Computed values

We ran hybrid DFT (HSE06) on a neutral vacant sodium site in As₂Na₂Th (P3̄m1) (45-atom supercell) and found that its theoretical widest gap in the density of states around E_F is 1.764 eV and its theoretical occupied-unoccupied gap is 0.000 eV.
When niobium replacing tantalum (next to 12 Co, 1 Ta and 3 W) in Co₈Ta₃W (P3m1) (1 out of 9) is calculated with r2SCAN+SOC (remark: doubtful: it includes the strain energy of another functional's geometry), the ΔE_sub is 0.22 eV.